Calculated properties

According to scalar-relativistic r²SCAN, an isolated neutral O–Mo atom pair (lowest electronic state found) has a highest occupied orbital energy (1 Å apart) of -3.39 eV, a highest occupied orbital energy (1.1 Å apart) of -3.22 eV, a highest occupied orbital energy (1.2 Å apart) of -3.18 eV, a highest occupied orbital energy (1.3 Å apart) of -3.48 eV, a highest occupied orbital energy (1.4 Å apart) of -3.71 eV and a highest occupied orbital energy (1.5 Å apart) of -3.61 eV.